Relaxed structures from a DFT study of a regular Hf-O bond near the interface of monoclinic HfO2(001) on amorphous SiO2

They can include metastable forms and reference structures, such as a clean host or a free molecule. Learned potentials proposed many of the starting structures, and made any amorphous part.

A reaction's end (H2Hf50O178SSi39), relaxed in r2SCAN:
270
Lattice="11.4649 0 0 0.1224 11.5557 0 0 0 26.6217" pbc="T T T"
O 0.536 4.079 0.036
O 10.484 1.84 0.088
O 2.881 8.639 0.082
O 7.937 8.848 0.108
O 3.443 11.314 0.076
O 1.17 6.729 0.192
O 6.135 4.157 0.282
O 2.771 2.291 0.497
O 9.654 5.287 0.536
O 0.586 9.309 0.5
O 7.446 0.255 0.607
O 5.461 7.01 0.738
Hf 5.671 11.406 0.68
Hf 3.551 6.779 0.941
Hf 9.993 9.018 0.968
Hf 0.772 2.231 1.209
Hf 7.746 4.494 1.219
Hf 9.116 0.79 1.388
Hf 4.717 3.189 1.372
Hf 2.404 10.096 1.541
Hf 0.135 5.58 1.575
O 3.607 4.898 1.74
Hf 6.822 7.988 1.669
O 1.186 0.312 1.762
O 8.302 2.692 1.788
O 5.85 9.726 1.875
O 10.632 7.355 1.989
O 5.469 1.446 2.345
O 7.747 6.163 2.446
O 10.126 10.691 2.385
O 0.912 3.769 2.531
O 3.289 8.352 2.557
O 10.809 1.747 2.727
O 8.613 8.668 2.711
O 6.291 4.022 2.805
O 1.677 6.271 2.814
O 3.857 10.968 2.762
O 3.543 2.853 3.22
O 10.334 5.119 3.228
O 8.138 0.561 3.269
O 1.247 9.736 3.263
O 5.884 7.578 3.482
Hf 0.212 0.004 3.644
Hf 7.14 2.298 3.674
Hf 2.619 4.617 3.69
Hf 9.494 6.97 3.698
Hf 4.833 9.35 3.737
Hf 3.972 1.053 4.019
Hf 10.857 3.353 4.146
Hf 1.773 7.931 4.121
Hf 8.667 10.304 4.083
Hf 6.317 5.686 4.16
O 1.936 0.79 4.394
O 6.653 10.031 4.438
O 8.852 3.04 4.49
O 4.321 5.382 4.47
O 11.227 7.558 4.549
O 5.864 1.317 5.018
O 10.548 10.551 5.032
O 1.312 3.634 5.09
O 8.22 5.927 5.1
O 3.649 8.246 5.153
O 11.149 1.469 5.324
O 4.369 10.724 5.333
O 6.598 3.782 5.374
O 2.066 6.075 5.412
O 8.949 8.388 5.357
O 3.596 2.043 5.901
O 1.36 8.967 5.91
O 8.278 11.3 5.911
O 10.499 4.374 5.954
O 5.954 6.591 6.035
Hf 1.591 1.734 6.28
Hf 8.477 4.055 6.338
Hf 10.849 8.613 6.329
Hf 6.276 10.959 6.281
Hf 3.929 6.349 6.374
Hf 9.903 0.418 6.694
Hf 5.319 2.75 6.712
Hf 3.104 9.645 6.736
Hf 0.781 5.05 6.778
Hf 7.698 7.345 6.77
O 2.13 11.435 7.022
O 8.972 2.236 7.119
O 4.376 4.536 7.15
O 6.711 9.122 7.08
O 11.313 6.845 7.211
O 6.205 1.042 7.64
O 10.875 10.273 7.63
O 1.655 3.342 7.704
O 8.578 5.654 7.752
O 4.003 7.943 7.768
O 0.096 1.284 7.936
O 4.775 10.51 7.914
O 7.018 3.619 7.984
O 2.445 5.907 8.048
O 9.352 8.191 8.016
O 8.822 0.084 8.502
O 4.283 2.432 8.545
O 2.007 9.285 8.498
O 11.158 4.701 8.611
O 6.657 7.032 8.649
Hf 7.909 1.878 8.892
Hf 5.661 8.8 8.93
Hf 1.08 11.098 8.86
Hf 3.339 4.214 8.998
Hf 10.236 6.505 9.042
Hf 4.693 0.586 9.263
Hf 9.373 9.836 9.331
Hf 0.158 2.886 9.363
Hf 7.1 5.223 9.434
Hf 2.509 7.536 9.461
O 2.694 0.243 9.642
O 7.387 9.538 9.697
O 9.629 2.436 9.867
O 5.11 4.87 9.894
O 0.521 7.114 9.896
O 6.583 0.836 10.229
O 11.251 10.115 10.195
O 2.015 3.176 10.298
O 8.997 5.363 10.375
O 4.443 7.732 10.412
O 0.445 0.977 10.526
O 7.333 3.287 10.535
O 5.126 10.231 10.49
O 2.855 5.6 10.657
O 9.663 7.934 10.713
O 4.307 1.566 11.067
O 2.109 8.848 11.09
O 8.954 10.962 11.113
O 11.234 3.858 11.253
O 6.777 6.154 11.402
Hf 2.297 1.178 11.511
Hf 9.21 3.642 11.583
Hf 7.04 10.474 11.563
Hf 4.768 5.909 11.705
Hf 0.12 8.277 11.673
Hf 6.11 2.186 11.77
Hf 10.729 11.54 11.823
Hf 3.857 9.444 11.892
Hf 1.548 4.584 12.027
Hf 8.459 7.099 12.33
O 7.477 8.765 12.34
O 3.014 11.117 12.349
O 4.912 3.767 12.454
O 1.438 6.875 12.515
O 10.964 9.84 12.703
O 9.614 1.662 12.799
O 2.479 2.841 12.838
O 7.186 0.671 12.86
O 7.571 3.08 13.05
O 3.947 7.713 13.03
O 0.698 0.664 13.114
O 9.271 4.985 13.117
O 10.517 7.059 13.082
O 5.459 10.472 13.058
O 3.195 5.367 13.294
Si 3.93 3.015 13.547
O 4.729 1.529 13.622
Si 8.218 1.709 13.639
O 0.422 4.771 13.636
Si 2.647 6.871 13.576
Si 10.56 5.611 13.924
H 7.203 5.297 14.101
Si 5.143 11.538 14.232
S 5.9 5.572 14.253
O 1.558 9.82 14.255
O 8.348 7.209 14.391
Si 0.859 11.32 14.445
H 6.088 6.734 14.9
O 2.177 7.381 15.048
O 3.77 3.431 15.059
O 3.958 10.887 15.084
O 10.814 11.139 15.056
O 8.156 1.681 15.265
O 6.14 0.183 15.368
O 10.401 5.462 15.54
Si 1.526 8.791 15.523
O 1.606 0.416 15.671
Si 8.36 7.855 15.841
O 8.903 9.395 15.792
O 11.436 8.722 15.954
Si 10.378 9.963 16.089
Si 6.847 1.345 16.22
Si 2.922 11.052 16.295
O 5.902 2.661 16.417
O 6.847 7.844 16.424
Si 4.501 3.494 16.487
O 2.386 9.555 16.68
O 4.694 5.05 16.843
O 9.171 7.074 17.035
Si 10.333 5.951 17.081
O 3.422 2.876 17.507
O 0.278 6.608 17.53
O 3.45 0.23 17.566
O 4.624 7.639 17.614
O 10.444 10.575 17.569
O 7.181 0.762 17.69
Si 6.108 8.296 17.782
O 6.287 9.889 17.855
Si 4.231 6.098 17.976
O 10.064 4.805 18.245
O 2.667 5.98 18.239
Si 3.051 1.581 18.377
O 1.482 1.516 18.724
Si 7.021 11.06 18.701
Si 1.251 6.457 18.805
Si 10.089 10.666 19.133
O 6.681 7.711 19.195
O 5.056 5.644 19.283
O 8.472 10.653 19.317
O 1.411 7.849 19.586
O 10.65 0.456 19.701
O 3.978 1.681 19.68
Si 10.753 4.471 19.713
O 0.641 5.351 19.807
Si 0.397 1.497 19.933
O 11.15 2.933 19.946
O 10.769 9.421 19.921
O 5.962 11.353 19.887
Si 6.194 6.45 20.084
O 7.445 5.489 20.356
Si 0.765 9 20.492
O 1.815 10.245 20.476
Si 4.843 0.778 20.693
O 9.825 4.852 20.984
O 1.226 1.102 21.296
O 5.873 1.735 21.474
O 5.5 6.843 21.505
O 3.711 0.022 21.611
Si 8.359 5.019 21.602
Si 2.219 11.311 21.645
O 5.237 4.207 21.969
O 0.602 8.517 22.034
O 7.762 3.6 22.173
Si 6.256 3.009 22.366
Si 5.044 5.705 22.568
O 8.317 6.184 22.751
O 3.546 5.836 23.091
O 1.73 10.642 23.062
Si 0.765 9.349 23.412
O 6.043 2.467 23.885
O 5.999 5.808 23.871
O 10.78 9.807 23.939
Si 7.383 6.59 24.032
O 10.118 0.695 24.314
O 1.688 4.705 24.336
O 7.097 8.153 24.273
O 11.243 2.975 24.398
Si 3.205 5.179 24.544
O 8.277 10.397 24.483
O 3.515 1.42 24.571
O 1.342 8.4 24.585
O 10.679 5.482 24.75
Si 9.804 10.758 24.79
Si 4.79 2.424 24.885
O 4.115 3.881 24.907
Si 0.322 4.355 25.05
Si 11.085 1.604 25.191
Si 7.266 9.414 25.295
O 8.118 6.013 25.365
O 1.115 1.052 25.657
O 3.448 6.218 25.698
O 5.934 10.202 25.708
Si 9.679 6.205 25.788
Si 2.749 1.082 25.964
O 10.13 7.718 25.994
Si 1.381 8.212 26.185
O 5.203 1.825 26.354
O 9.972 10.763 26.407

A reaction's end (H2Hf50O178SSi39), relaxed in r2SCAN:
270
Lattice="11.4649 0 0 0.1224 11.5557 0 0 0 26.6217" pbc="T T T"
O 0.523 4.071 0.024
O 10.47 1.836 0.076
O 2.87 8.629 0.073
O 7.922 8.853 0.102
O 3.423 11.302 0.062
O 1.157 6.716 0.181
O 6.104 4.146 0.262
O 2.749 2.277 0.479
O 9.643 5.273 0.538
O 0.571 9.295 0.485
O 7.43 0.249 0.593
O 5.45 6.996 0.718
Hf 5.654 11.402 0.667
Hf 3.54 6.767 0.924
Hf 9.977 9.01 0.957
Hf 0.755 2.22 1.199
Hf 7.716 4.488 1.195
Hf 9.098 0.786 1.376
Hf 4.69 3.179 1.358
Hf 2.383 10.085 1.529
Hf 0.118 5.569 1.567
O 3.58 4.888 1.724
Hf 6.803 7.982 1.654
O 1.164 0.3 1.75
O 8.278 2.687 1.77
O 5.821 9.716 1.854
O 10.615 7.346 1.978
O 5.445 1.435 2.331
O 7.725 6.152 2.43
O 10.105 10.682 2.373
O 0.89 3.756 2.521
O 3.264 8.338 2.543
O 10.786 1.735 2.716
O 8.593 8.658 2.692
O 6.264 4.012 2.781
O 1.652 6.257 2.81
O 3.832 10.956 2.751
O 3.516 2.84 3.205
O 10.316 5.108 3.222
O 8.115 0.553 3.253
O 1.223 9.723 3.251
O 5.859 7.567 3.461
Hf 0.308 11.547 3.633
Hf 7.114 2.288 3.655
Hf 2.591 4.603 3.682
Hf 9.47 6.957 3.683
Hf 4.806 9.336 3.721
Hf 3.946 1.042 4.006
Hf 10.832 3.34 4.137
Hf 6.29 5.674 4.14
Hf 1.746 7.918 4.109
Hf 8.642 10.292 4.067
O 1.91 0.774 4.382
O 6.627 10.019 4.418
O 8.826 3.026 4.478
O 4.294 5.37 4.451
O 11.202 7.539 4.54
O 5.839 1.306 5.002
O 10.522 10.534 5.022
O 1.285 3.619 5.083
O 8.194 5.911 5.087
O 3.621 8.233 5.136
O 11.122 1.449 5.315
O 6.569 3.771 5.347
O 8.919 8.376 5.328
O 4.342 10.71 5.319
O 2.039 6.06 5.405
O 3.567 2.028 5.885
O 10.471 4.358 5.946
O 1.331 8.951 5.9
O 8.25 11.289 5.892
O 5.922 6.583 6.004
Hf 1.564 1.717 6.266
Hf 8.447 4.037 6.323
Hf 10.816 8.594 6.315
Hf 6.249 10.944 6.261
Hf 3.902 6.336 6.357
Hf 9.874 0.39 6.689
Hf 5.292 2.742 6.692
Hf 7.666 7.332 6.747
Hf 3.073 9.63 6.722
Hf 0.75 5.036 6.777
O 2.102 11.422 7.014
O 8.949 2.213 7.105
O 4.348 4.522 7.131
O 6.687 9.116 7.066
O 11.287 6.831 7.211
O 6.176 1.026 7.625
O 10.852 10.249 7.626
O 1.627 3.319 7.698
O 8.547 5.638 7.745
O 3.969 7.93 7.748
O 0.067 1.267 7.93
O 6.986 3.593 7.943
O 4.744 10.497 7.898
O 2.422 5.885 8.04
O 9.311 8.175 7.97
O 8.781 0.049 8.491
O 4.255 2.418 8.526
O 1.981 9.274 8.491
O 11.128 4.672 8.603
O 6.608 7.015 8.594
Hf 7.857 1.838 8.849
Hf 5.626 8.784 8.909
Hf 1.048 11.081 8.852
Hf 3.326 4.208 8.992
Hf 10.19 6.493 9.04
Hf 4.649 0.569 9.246
Hf 0.156 2.867 9.338
Hf 9.342 9.775 9.334
Hf 7.071 5.221 9.409
Hf 2.473 7.518 9.448
O 2.657 0.24 9.637
O 7.35 9.493 9.716
O 9.606 2.395 9.845
O 5.08 4.859 9.867
O 0.503 7.049 9.884
O 6.54 0.807 10.215
O 11.224 10.096 10.191
O 1.99 3.177 10.298
O 8.991 5.272 10.367
O 4.406 7.733 10.393
O 0.413 0.963 10.526
O 7.297 3.246 10.481
O 5.085 10.223 10.471
O 9.641 7.92 10.613
O 2.822 5.603 10.664
O 4.27 1.568 11.047
O 2.048 8.809 11.08
O 8.925 10.932 11.113
O 11.208 3.849 11.259
O 6.762 6.185 11.261
Hf 2.259 1.192 11.507
Hf 9.205 3.563 11.468
Hf 6.996 10.478 11.541
Hf 11.498 8.204 11.634
Hf 6.064 2.188 11.738
Hf 4.759 5.942 11.696
Hf 10.717 11.465 11.819
Hf 3.786 9.451 11.862
Hf 1.53 4.592 12.026
O 2.961 11.124 12.332
O 4.909 3.797 12.418
O 7.46 8.812 12.437
O 1.357 6.861 12.573
Hf 8.206 7.08 12.602
O 10.932 9.757 12.705
O 7.147 0.671 12.827
O 9.602 1.607 12.752
O 2.475 2.861 12.838
O 10.382 6.853 12.944
O 7.593 3.069 12.992
O 3.872 7.752 13.011
O 5.412 10.502 13.032
O 0.663 0.654 13.113
O 3.17 5.379 13.295
O 9.231 4.799 13.386
Si 3.936 3.071 13.526
O 4.73 1.572 13.593
Si 8.211 1.675 13.584
Si 2.615 6.879 13.588
O 0.408 4.72 13.67
S 6.218 5.918 13.92
H 8.523 4.462 13.962
Si 10.601 5.6 14.015
Si 5.005 0.022 14.205
O 1.542 9.842 14.275
Si 0.837 11.335 14.457
O 8.592 7.315 14.585
H 5.89 6.911 14.758
O 3.824 3.483 15.043
O 10.783 11.134 15.043
O 2.162 7.399 15.067
O 3.927 10.971 15.061
O 8.167 1.688 15.209
O 6.13 0.214 15.343
Si 1.538 8.819 15.546
O 10.471 5.498 15.63
O 1.562 0.441 15.692
Si 8.453 7.89 16.049
O 11.453 8.758 16.015
O 8.921 9.458 16.068
Si 6.866 1.367 16.184
Si 10.421 10.024 16.172
Si 2.913 11.104 16.294
O 5.96 2.709 16.384
Si 4.565 3.552 16.461
O 6.926 7.789 16.557
O 2.42 9.592 16.681
O 4.754 5.123 16.762
Si 10.439 5.97 17.186
O 9.285 7.094 17.212
O 3.514 2.936 17.517
O 3.458 0.289 17.552
O 0.412 6.595 17.573
O 10.622 10.729 17.6
O 7.223 0.791 17.651
O 4.662 7.681 17.669
Si 6.148 8.329 17.855
O 6.35 9.919 17.854
Si 4.326 6.112 17.966
O 10.177 4.815 18.335
O 2.782 5.953 18.332
Si 3.119 1.642 18.387
Si 7.102 11.095 18.679
O 1.556 1.61 18.773
Si 1.368 6.472 18.866
O 5.224 5.616 19.209
Si 10.195 10.747 19.151
O 6.699 7.79 19.293
O 8.571 10.716 19.276
O 1.519 7.894 19.592
O 4.067 1.694 19.678
O 10.739 0.516 19.787
Si 10.847 4.515 19.819
O 0.723 5.417 19.902
O 10.858 9.467 19.9
O 6.057 11.375 19.88
Si 0.497 1.551 20.005
O 11.255 2.987 20.073
Si 6.256 6.465 20.104
O 7.53 5.546 20.403
Si 0.847 9.04 20.486
O 1.895 10.285 20.487
Si 4.931 0.788 20.691
O 9.893 4.892 21.071
O 1.342 1.134 21.348
O 5.966 1.737 21.475
O 5.48 6.814 21.491
O 3.808 0.028 21.619
Si 8.412 5.053 21.66
Si 2.314 11.326 21.674
O 5.254 4.187 21.95
O 0.653 8.548 22.02
O 7.794 3.635 22.214
Si 6.294 3.017 22.377
Si 5.038 5.677 22.556
O 8.34 6.208 22.814
O 3.537 5.806 23.069
O 1.807 10.639 23.078
Si 0.807 9.364 23.408
O 6.039 2.473 23.89
O 5.991 5.782 23.861
O 10.823 9.838 23.925
Si 7.359 6.583 24.065
O 10.088 0.7 24.306
O 1.658 4.726 24.322
O 7.05 8.141 24.292
O 11.238 2.968 24.383
Si 3.184 5.171 24.528
O 8.291 10.357 24.455
O 3.503 1.405 24.555
O 1.346 8.387 24.575
O 10.638 5.462 24.745
Si 9.808 10.749 24.774
Si 4.773 2.416 24.873
O 4.081 3.865 24.892
Si 0.301 4.351 25.041
Si 11.069 1.599 25.178
Si 7.256 9.415 25.287
O 8.078 6.005 25.41
O 1.097 1.036 25.637
O 3.439 6.214 25.677
O 5.93 10.22 25.683
Si 9.654 6.192 25.794
Si 2.73 1.068 25.947
O 10.107 7.706 25.982
Si 1.372 8.2 26.175
O 5.181 1.815 26.343
O 9.964 10.754 26.393

A reaction's end (H2Hf50O178SSi39), relaxed in r2SCAN:
270
Lattice="11.4649 0 0 0.1224 11.5557 0 0 0 26.6217" pbc="T T T"
O 0.54 4.08 0.036
O 10.488 1.839 0.087
O 2.88 8.639 0.081
O 7.94 8.852 0.11
O 3.446 11.315 0.075
O 1.164 6.732 0.189
O 6.135 4.159 0.281
O 2.774 2.292 0.496
O 9.664 5.288 0.542
O 0.588 9.313 0.497
O 7.448 0.257 0.605
O 5.457 7.014 0.743
Hf 5.674 11.408 0.68
Hf 3.547 6.781 0.951
Hf 9.996 9.022 0.968
Hf 0.775 2.235 1.209
Hf 7.747 4.498 1.215
Hf 9.118 0.794 1.387
Hf 4.719 3.19 1.371
Hf 2.406 10.099 1.539
Hf 0.139 5.584 1.576
O 3.611 4.898 1.744
Hf 6.823 7.99 1.668
O 1.19 0.316 1.761
O 8.304 2.696 1.785
O 5.854 9.73 1.877
O 10.635 7.359 1.989
O 5.473 1.449 2.346
O 7.75 6.167 2.443
O 10.129 10.695 2.383
O 0.916 3.773 2.531
O 3.292 8.36 2.558
O 10.812 1.751 2.726
O 8.615 8.673 2.71
O 6.294 4.026 2.804
O 1.688 6.278 2.808
O 3.86 10.972 2.761
O 3.544 2.854 3.22
O 10.341 5.125 3.233
O 8.14 0.566 3.268
O 1.249 9.741 3.26
O 5.887 7.582 3.483
Hf 0.215 0.009 3.642
Hf 7.143 2.302 3.673
Hf 2.623 4.62 3.689
Hf 9.497 6.975 3.698
Hf 4.837 9.355 3.737
Hf 3.975 1.057 4.019
Hf 10.86 3.357 4.146
Hf 1.776 7.937 4.12
Hf 8.668 10.308 4.082
Hf 6.32 5.69 4.159
O 1.939 0.791 4.397
O 6.655 10.036 4.44
O 8.854 3.045 4.489
O 4.324 5.385 4.471
O 11.23 7.567 4.544
O 5.867 1.321 5.019
O 10.549 10.556 5.029
O 1.315 3.638 5.091
O 8.222 5.932 5.098
O 3.653 8.25 5.152
O 11.153 1.473 5.324
O 4.373 10.73 5.334
O 6.6 3.786 5.375
O 2.068 6.08 5.407
O 8.95 8.393 5.355
O 3.598 2.05 5.9
O 1.363 8.976 5.907
O 8.28 11.305 5.91
O 10.502 4.374 5.955
O 5.956 6.596 6.035
Hf 1.595 1.739 6.28
Hf 8.479 4.059 6.338
Hf 10.851 8.62 6.326
Hf 6.279 10.965 6.283
Hf 3.93 6.355 6.372
Hf 9.905 0.422 6.692
Hf 5.321 2.754 6.713
Hf 3.107 9.651 6.736
Hf 0.784 5.055 6.775
Hf 7.699 7.351 6.769
O 2.14 11.445 7.029
O 8.974 2.24 7.118
O 6.713 9.128 7.083
O 4.381 4.543 7.151
O 11.308 6.847 7.199
O 6.207 1.048 7.642
O 10.879 10.28 7.628
O 1.66 3.346 7.706
O 8.578 5.66 7.747
O 4.005 7.95 7.768
O 0.099 1.287 7.937
O 4.777 10.518 7.917
O 7.021 3.623 7.987
O 2.446 5.915 8.038
O 9.352 8.199 8.012
O 8.819 0.087 8.497
O 4.283 2.434 8.546
O 2.007 9.292 8.491
O 11.164 4.707 8.609
O 6.658 7.036 8.652
Hf 7.912 1.882 8.893
Hf 5.661 8.806 8.932
Hf 1.086 11.104 8.863
Hf 3.341 4.221 8.993
Hf 10.235 6.51 9.034
Hf 4.697 0.593 9.272
Hf 9.37 9.843 9.327
Hf 0.159 2.889 9.36
Hf 7.104 5.226 9.434
Hf 2.506 7.544 9.457
O 2.7 0.243 9.661
O 7.387 9.54 9.703
O 9.633 2.435 9.863
O 5.115 4.868 9.898
O 0.517 7.135 9.871
O 6.583 0.847 10.233
O 11.244 10.125 10.19
O 2.021 3.176 10.303
O 9.002 5.364 10.365
O 4.442 7.737 10.416
O 0.451 0.984 10.528
O 7.341 3.292 10.54
O 5.129 10.24 10.491
O 2.852 5.605 10.636
O 9.663 7.934 10.707
O 4.312 1.587 11.082
O 2.096 8.879 11.072
O 8.952 10.973 11.109
O 11.236 3.855 11.248
O 6.785 6.144 11.411
Hf 2.298 1.196 11.521
Hf 9.214 3.646 11.585
Hf 7.042 10.474 11.57
Hf 4.768 5.925 11.695
Hf 0.1 8.296 11.653
Hf 10.604 0 11.819
Hf 6.119 2.205 11.775
Hf 3.835 9.475 11.884
Hf 1.549 4.586 12.01
Hf 8.461 7.09 12.337
O 7.498 8.77 12.349
O 3.015 11.146 12.377
O 4.941 3.8 12.483
O 1.405 6.878 12.454
O 10.96 9.857 12.698
O 9.613 1.674 12.793
O 7.187 0.681 12.859
O 2.498 2.854 12.862
O 3.875 7.766 13.024
O 0.692 0.675 13.122
O 7.571 3.091 13.072
O 9.296 4.987 13.096
O 10.509 7.085 13.104
O 5.457 10.479 13.056
O 3.163 5.397 13.255
Si 3.958 3.024 13.548
Si 2.592 6.893 13.535
Si 8.221 1.713 13.642
O 0.436 4.791 13.625
O 4.731 1.536 13.654
Si 10.568 5.62 13.92
O 1.547 9.815 14.248
Si 5.146 11.532 14.241
S 5.819 6.153 14.273
H 6.625 5.079 14.361
O 8.302 7.135 14.387
Si 0.85 11.316 14.444
H 4.746 5.466 14.672
O 3.891 3.548 15.04
O 2.115 7.357 15.018
O 3.962 10.886 15.096
O 10.804 11.135 15.052
O 8.173 1.661 15.268
O 6.156 0.158 15.368
O 10.412 5.444 15.534
Si 1.503 8.777 15.509
O 1.599 0.394 15.679
O 8.895 9.358 15.708
Si 8.337 7.823 15.825
O 11.42 8.715 15.949
Si 10.347 9.944 16.059
Si 6.874 1.307 16.225
Si 2.912 11.021 16.298
O 5.926 2.621 16.432
Si 4.537 3.461 16.513
O 6.869 7.857 16.479
O 2.383 9.518 16.665
O 4.777 4.995 16.928
O 9.187 7.069 17.013
Si 10.339 5.942 17.07
O 3.397 2.811 17.433
O 0.286 6.593 17.526
O 10.37 10.546 17.545
O 3.419 0.178 17.593
O 4.627 7.615 17.627
O 7.211 0.73 17.694
Si 6.102 8.296 17.805
O 6.245 9.895 17.881
Si 4.248 6.079 18.008
O 10.06 4.799 18.237
O 2.675 5.939 18.211
Si 3.029 1.553 18.363
O 1.461 1.52 18.714
Si 7.015 11.045 18.718
Si 1.263 6.424 18.794
Si 10.07 10.631 19.119
O 6.663 7.733 19.233
O 8.457 10.615 19.343
O 5.024 5.672 19.357
O 1.427 7.808 19.593
O 10.639 0.424 19.672
O 3.969 1.694 19.654
Si 10.743 4.456 19.703
O 0.651 5.309 19.787
Si 0.37 1.479 19.917
O 11.107 2.909 19.939
O 10.779 9.388 19.887
O 5.963 11.375 19.898
Si 6.187 6.475 20.126
O 7.439 5.507 20.372
Si 0.77 8.972 20.477
O 1.814 10.223 20.462
Si 4.827 0.796 20.684
O 9.824 4.858 20.976
O 1.198 1.081 21.278
O 5.841 1.761 21.472
O 3.691 0.034 21.591
Si 8.361 5.021 21.605
O 5.521 6.871 21.558
Si 2.204 11.3 21.628
O 5.24 4.23 21.985
O 0.594 8.507 22.025
O 7.762 3.597 22.165
Si 6.251 3.022 22.369
Si 5.049 5.721 22.599
O 8.32 6.171 22.77
O 1.724 10.632 23.047
O 3.547 5.851 23.109
Si 0.758 9.341 23.402
O 6.047 2.472 23.887
O 6 5.805 23.906
O 10.775 9.803 23.931
Si 7.387 6.586 24.049
O 10.124 0.693 24.311
O 1.686 4.706 24.334
O 7.106 8.152 24.279
O 11.243 2.975 24.397
O 8.277 10.401 24.482
O 3.52 1.419 24.57
Si 3.201 5.178 24.553
O 1.339 8.4 24.581
O 10.678 5.482 24.752
Si 9.806 10.756 24.785
Si 4.793 2.425 24.885
O 4.112 3.879 24.908
Si 0.322 4.355 25.05
Si 11.088 1.603 25.189
Si 7.269 9.416 25.297
O 8.12 6.013 25.386
O 1.119 1.052 25.654
O 3.442 6.211 25.713
O 5.936 10.202 25.709
Si 9.685 6.206 25.796
Si 2.752 1.083 25.963
O 10.132 7.721 25.994
Si 1.38 8.215 26.182
O 5.206 1.826 26.354
O 9.975 10.763 26.403
